Computed values

crystal, space group, method, energy of formation [eV/atom]
orthorhombic Mn2WB4, Immm, r2SCAN, -0.39
monoclinic Fe2O5P, C2/c, HSE06, -2.06